| formula | system | theory | remark | ⁶⁷Zn C_Q [MHz] |
|---|---|---|---|---|
| amorphous InGaZnO4 | Zn atom (bonded to 4 O at 1.85 to 2.40 Å), defect-free, quenched sample 2 | r²SCAN with semicore states | such values missed their lab check; a learned potential made the glass | 44.7 |